DFT results

formula; system; functional; remark; result
InxGa1−xSb (x = 0.0625)/InAs1−xSbx (x = 0.3125) heterojunction, coherently strained to (001)-oriented InAs0.6875Sb0.3125; -; HSE06 with spin–orbit coupling; a layer has next to no gap; "CBM of InAs0.6875Sb0.3125 relative to In0.0625Ga0.9375Sb -0.629 eV; VBM of In0.0625Ga0.9375Sb relative to InAs0.6875Sb0.3125 0.337 eV; calculated E_g(In0.0625Ga0.9375Sb) 0.296 eV"
Ni2B on β-Ga2O3(100); -; r2SCAN with HSE06 band edges; this method failed its lab check; "Schottky barrier height for electrons 0.35 eV; Schottky barrier height for holes 3.84 eV"
Cmcm TiSi2(010) on Pm-3m RuAl(110); -; r2SCAN+rVV10; -; "interfacial work of separation 4.38 J/m2; d_min (film–substrate) 2.28 Å; work function of TiSi2 minus that of RuAl 0.46 eV"
AlAs1−xSbx (x = 0.4375)/In0.3125Al0.375Ga0.3125As0.6875Sb0.3125 heterojunction, coherently strained to (001)-oriented AlAs0.5625Sb0.4375; -; HSE06 with spin–orbit coupling; -; "CBM of In0.3125Al0.375Ga0.3125As0.6875Sb0.3125 relative to AlAs0.5625Sb0.4375 -0.322 eV; VBM of AlAs0.5625Sb0.4375 relative to In0.3125Al0.375Ga0.3125As0.6875Sb0.3125 -0.266 eV; calculated E_g(AlAs0.5625Sb0.4375) 1.554 eV; calculated E_g(In0.3125Al0.375Ga0.3125As0.6875Sb0.3125) 0.965 eV"
CoSn2 (101) grown on RbO (011); -; r2SCAN+rVV10; -; "d_min (film–substrate) 3.50 Å; interface dipole Δ 2.62 eV"
Ba2SnO4 (001) with a ZnAl2O4 (100) overlayer; -; r2SCAN+rVV10 with HSE06 band edges; -; "VBM of ZnAl2O4 relative to Ba2SnO4 -2.19 eV; CBM of ZnAl2O4 relative to Ba2SnO4 -0.57 eV"
ZnGeAs2 (110) grown on InGaAs2 (112) [zincblende (110)], lattice match 2; -; r2SCAN+rVV10; -; "interfacial work of separation 1.53 J/m2; closest approach of atoms across the junction 2.43 Å; interface dipole Δ 0.19 eV"
NbO (110) grown on ZnSnAs2 (110); -; r2SCAN+rVV10; -; "d_min (film–substrate) 2.57 Å; interface dipole Δ -2.12 eV"
W3Ni gate electrode on a-HfO2; -; DFT-r2SCAN; a learned potential made the glass; "Φ_m,vac (separated metal slab) 4.303 eV; work per unit area to separate the interface without relaxation 2.783 J/m2"
amorphous Be2Tm2O5 on GaN; -; dielectric-dependent PBE0; "a learned potential made the glass; 4f levels left out"; calculated E_g of the dielectric 6.415 eV
Ti2InN (0001) grown on BaBiO3 (001); -; r2SCAN+rVV10; -; "d_min (film–substrate) 2.17 Å; interface dipole Δ 0.46 eV"
In0.375Al0.375Ga0.25N/In0.25Al0.375Ga0.375N heterojunction, coherently strained to (0001)-oriented In0.125Ga0.875N; -; HSE06 with spin–orbit coupling; -; "CBM of In0.25Al0.375Ga0.375N relative to In0.375Al0.375Ga0.25N 0.322 eV; calculated E_g(In0.375Al0.375Ga0.25N) 2.505 eV; calculated E_g(In0.25Al0.375Ga0.375N) 2.910 eV"
HfO2 (010) [Pbca] with a Si2N2O (110) overlayer; -; r2SCAN+rVV10 with HSE06 band edges; -; "VBM of Si2N2O relative to HfO2 0.95 eV; CBM of Si2N2O relative to HfO2 1.59 eV"
InxGa1−xP (x = 0.9375)/In0.75Al0.25As0.75P0.25 heterojunction, coherently strained to (001)-oriented InP; -; HSE06 with spin–orbit coupling; -; "CBM of In0.75Al0.25As0.75P0.25 relative to In0.9375Ga0.0625P -0.010 eV; VBM of In0.9375Ga0.0625P relative to In0.75Al0.25As0.75P0.25 -0.239 eV; calculated E_g(In0.9375Ga0.0625P) 1.365 eV; calculated E_g(In0.75Al0.25As0.75P0.25) 1.116 eV"
I-42m Zr3GeO8(001) on I4/mmm WSi2(001); -; r2SCAN+rVV10; "an idealized interface; this method failed its lab check"; "inverse interfacial capacitance density in the static limit 0.5 m²/F; additional equivalent oxide thickness (EOT) including ionic relaxation 0.2 Å"
ScPtSb (110) with a t-HfO2 (100) overlayer; -; r2SCAN+rVV10 with HSE06 band edges; -; "VBM of HfO2 relative to ScPtSb -4.96 eV; CBM of HfO2 relative to ScPtSb 0.57 eV"
I-42d CuInSe2(110) on P-4m2 AlInP2(100) [zincblende (110)]; -; r2SCAN+rVV10; -; "interfacial work of separation 1.64 J/m2; closest approach of atoms across the junction 2.23 Å; interface dipole Δ -0.08 eV"
FeCo (110)/Bi12GeO20 (110) interface; -; r2SCAN+rVV10 with HSE06 band edges; this method failed a lab check: a barrier's change between two metals on one substrate; Schottky barrier height for holes 2.35 eV
BAs (110) grown on BaGeO3 (001); -; r2SCAN+rVV10; -; "interfacial work of separation 0.61 J/m2; d_min (film–substrate) 1.45 Å; interface dipole Δ 2.10 eV"
P42/mnm TaO2(100) on Cmcm Ta3N5(110); -; r2SCAN+rVV10; this method failed a lab check: work of separation; interfacial work of separation 1.62 J/m2
a-SiO2/predominantly crystalline HfO2 with an oxide dipole layer of Bi; -; r2SCAN with HSE06's opening; a learned potential made the glass; calculated slab band gap 4.107 eV
Im-3m Nb(100) on Fm-3m ZrN(100); -; r2SCAN+rVV10; -; "interfacial work of separation 4.57 J/m2; d_min (film–substrate) 2.19 Å; work function of Nb minus that of ZrN 1.63 eV"
amorphous Al2Ca2O5 on Si; -; r2SCAN with hybrid band edges; "a learned potential made the glass; this method failed its lab check"; "ΔE_c (Al2Ca2O5 minus Si) 1.663 eV; ΔE_v (barrier for holes from Si into Al2Ca2O5) 3.57 eV"
Tl2O (0001) with a BeSe (111)A overlayer; -; r2SCAN+rVV10 with HSE06 band edges; -; "VBM of BeSe relative to Tl2O 0.33 eV; CBM of BeSe relative to Tl2O 2.71 eV"
Zr5Ge3 on SiGe (110); -; r2SCAN with HSE06 band edges; -; "Schottky barrier height for electrons 0.38 eV; Schottky barrier height for holes 0.65 eV"
ScPd3 (100) grown on Cr (100); -; r2SCAN+rVV10; -; "interfacial work of separation 3.21 J/m2; d_min (film–substrate) 2.51 Å; work function of ScPd3 minus that of Cr 0.92 eV"
tetragonal YSi2 (001)/WS2 (0001) interface; -; r2SCAN+rVV10 with HSE06 band edges; this method failed a lab check: a barrier's change between two metals on one substrate; "Schottky barrier height for electrons 0.54 eV; Schottky barrier height for holes 0.96 eV"
SiO2/Si(110):Ge_Si, interface site, abrupt model; 1.59 × 10¹⁴ atoms per square centimeter; DFT-HSE06; "an idealized interface; this method failed its lab check"; "dopant segregation energy (interface minus Si bulk) -0.05 eV; electron potential energy step due to the dopant, SiO2 side minus Si side -0.02 eV"
film of a-Hf0.7Ta0.3O2.15 on 4H-SiC; -; DFT-r2SCAN; a learned potential made the glass; "insulator mass density ρ 8.324 g/cm³; high-frequency dielectric constant of the insulator 4.123"
BaAg5 (11-21) grown on FeP2 (010); -; r2SCAN+rVV10; -; "d_min (film–substrate) 2.53 Å; interface dipole Δ -1.94 eV"
TiPdGe on Ge (111); -; r2SCAN with HSE06 band edges; this method failed its lab check; "Schottky barrier height for electrons 0.67 eV; Schottky barrier height for holes -0.02 eV"
film of a-Ga0.8Sc0.2O1.09N0.27 on GaN; -; dielectric-dependent PBE0; a learned potential made the glass; calculated E_g of the dielectric 4.091 eV